DFT results

180° domain wall on the (010) plane of Pca2_1 Hf<sub>0.944</sub>Si<sub>0.056</sub>O<sub>2</sub>, same tetragonal pattern on both sides, polar layers in registry, one random alloy configuration, 216-site supercell by r²SCAN+rVV10 => mean bond length of Hf (inside a domain) 2.142 Å, mean bond length of Si (inside a domain) 1.791 Å, mean bond length of Hf (at the wall) 2.195 Å
the head-to-tail 90° domain wall on (011) in polar orthorhombic (Pca21) HfO2, a twin that exchanges b and c, by the operation (-a,c,b) by r²SCAN+rVV10 => mean bond length of Hf (inside a domain) 2.143 Å, mean bond length of Hf (at the wall) 2.160 Å, mean bond length of Hf (at the moving wall's transition state) 2.171 Å
180° domain wall on the (100) plane of Pca2_1 Hf<sub>0.5</sub>Zr<sub>0.5</sub>O<sub>2</sub>, with the tetragonal pattern kept and the polar layers shifted by half a cell, cations ordered in planes that alternate along c, at -3% biaxial strain across the polar axis by r²SCAN+rVV10 => mean bond length of Hf (inside a domain) 2.118 Å, mean bond length of Zr (inside a domain) 2.134 Å, mean bond length of Hf (at the wall) 2.160 Å, mean bond length of Zr (at the wall) 2.174 Å, mean bond length of Hf (at the moving wall's transition state) 2.151 Å, mean bond length of Zr (at the moving wall's transition state) 2.169 Å
180° domain wall on the (110) plane of Pca2_1 Zr<sub>0.75</sub>Hf<sub>0.25</sub>O<sub>2</sub>, with the tetragonal pattern reversed and the polar layers in register, cations ordered with one Hf in each 12-atom cell by r²SCAN+rVV10 => mean bond length of Hf (inside a domain) 2.144 Å, mean bond length of Zr (inside a domain) 2.160 Å, mean bond length of Zr (at the wall) 2.162 Å, mean bond length of Hf (at the wall) 2.142 Å, mean bond length of Zr (at the moving wall's transition state) 2.165 Å, mean bond length of Hf (at the moving wall's transition state) 2.116 Å
180° domain wall on the (010) plane of Pca2_1 Hf<sub>0.944</sub>Ti<sub>0.056</sub>O<sub>2</sub>, same tetragonal pattern on both sides, polar layers in registry, one random alloy configuration, 216-site supercell by r²SCAN+rVV10 => mean bond length of Hf (inside a domain) 2.142 Å, mean bond length of Ti (inside a domain) 2.077 Å, mean bond length of Hf (at the wall) 2.160 Å